We ran PET-OMat-S (machine-learned potential) on the (100) CrFe₃Ir₄ surface (No. 139) (7.5 Å film) and found that its specific surface energy is 2.74 J/m^2.
When HfTiAu₈Zn₆ (No. 65) is calculated with DFT-r2SCAN, the reflectance at 589 nm is 67.09 %, the index of refraction at 589 nm is 2.103, the imaginary part of the refractive index at 589 nm is 3.992, the index of refraction at 193 nm is 1.169 and the imaginary part of the refractive index at 193 nm is 1.664.
When YCu₃Ga₂ (No. 65) is calculated with DFT-r2SCAN, the a is 5.193 Å, the lattice parameter b is 8.726 Å and the c-axis lattice parameter is 4.092 Å.
We ran DFT-PBEsol on NiAg₂Cu₄ (No. 160) (remark: without LO-TO splitting) and found that its top zone-centre optical mode is 270 cm⁻¹.
We ran r2SCAN+D3(BJ)-ATM+SOC on K₃H₂F (No. 71) and found that its cell volume per atom is 20.5 Å^3/atom.
When a two-dimensional crystal of TeSe₂ (No. 5) (3 layers) is calculated with DFT (LDA), the average electron effective mass is 0.61 mₑ.
We ran OFR2 on the (100) Nb₃Rh₇ surface (No. 12) (6.9 Å film) (remark: doubtful: it includes the strain energy of another functional's geometry) and found that its specific surface energy is 2.52 J/m^2.
When the (001) HfZr₂CN₂ surface (No. 139) (13.8 Å film) is calculated with DFT (LDA), the DOS within ~0.2 eV of E_F is 0.258 states/eV per atom.
We ran DFT-HSE06 on the (101̄0) PbSnS₂ surface (No. 164) (4.7 Å film) and found that its E_vac − E_VBM is 5.06 eV.
We ran DFT (LDA) on the (100) Cs₃Ag₂Cl₃Br₂ surface (No. 139) (5.1 Å film) and found that its E_vac − E_CBM is 2.70 eV.
When a P dopant on an O site (P_O) (4-fold site) in orthorhombic lanthanum titanium trioxide (No. 62) (1 in 24) is calculated with DFT-HSE06, the DOS within ~0.4 eV of E_F is 0.310 states/eV per atom.
We ran DFT-PBEsol on the (110) Mg₂AuAg surface (No. 225) (18.5 Å film) and found that its vacuum work function is 4.13 eV.